Simulation summary

When LaMnRuSi2 (I-4m2) (+3% uniaxial strain along [100], other dimensions held) is calculated with DFT-LDA, the density of states N(E) averaged over approximately EF ± 0.2 eV is 0.732 states/eV per atom, the spin polarization near the Fermi level is -29.37 % and the largest atomic spin magnetic moment is 2.276 μ_B.
We ran WC on ZrTa2WC4 (Cmmm) (+1% biaxial strain in the (010) plane) and found that its density of states N(E) averaged over approximately EF ± 0.2 eV is 0.305 states/eV per atom, its elastic strain energy is 5.547 meV atom⁻¹ and its mean in-plane stress σ∥ (positive = tensile) is 7.825 GPa.
We ran DFT (PBE) on V2WTa2C5 (R-3m) and found that its density of states N(E) averaged over approximately EF ± 0.2 eV is 0.517 states/eV per atom.
We ran WC on hexagonal tungsten phosphide (P-6m2, No. 187) and found that its density of states N(E) averaged over approximately EF ± 0.2 eV is 0.400 states/eV per atom and its Fermi velocity averaged over the Fermi surface is 6.572 10⁵ m/s.